A neutral N vacancy (next to 2 Ga and 2 In) in InGa3N4 (Pmm2) (32-atom cell) was studied in HSE06, where its calculated ε(lowest unoccupied) − ε(highest occupied) equals 0.023 eV and its maximum local spin moment equals 0.053 μB.
Within vdW-DF2, zinc at the indium position (next to 2 As and 2 P) in In4AlPAs4 (I-4m2) (1/12 substitution) is found to have a calculated ε(lowest unoccupied) − ε(highest occupied) of 0.000 eV.
Tin at the antimony position (next to 3 K and 8 Rb) in Rb4KNaSb2 (P-6m2) (1/8 substitution) was studied in MS0, where its calculated ε(lowest unoccupied) − ε(highest occupied) equals 0.000 eV.
Within r2SCAN+rVV10, arsenic at the aluminum position in β-aluminum titanate (Cmcm) (1/12 substitution) is found to have a calculated ε(lowest unoccupied) − ε(highest occupied) of 1.632 eV.
Within HSE06, nitrogen at the oxygen position (site 1 of 3) in BaPbHf2O6 (Imm2) (1/18 substitution) (remark: doubtful: the step to a band edge, which was taken from another method's bands, may not hold here) is found to have a calculated ε(lowest unoccupied) − ε(highest occupied) of 1.264 eV.
A neutral selenium antisite on the tellurium site (site 1 of 4) in Pb4Sn4Se3Te5 (Cm) (calculated in a cell of 32 atoms) was studied in PBEsol, where its calculated ε(lowest unoccupied) − ε(highest occupied) equals 0.000 eV.
Tin at the iodine position (site 3 of 4) in BaPdI4O12 (P1) (25% Sn doping) was studied in HSE06, where its calculated ε(lowest unoccupied) − ε(highest occupied) equals 1.633 eV, its cell spin magnetic moment equals 1 μB and its maximum local spin moment equals 0.423 μB.
Silicon at the arsenic position in tantalum arsenide (I4_1md) (1/18 substitution) was studied in HSE06, where its calculated ε(lowest unoccupied) − ε(highest occupied) equals 0.000 eV.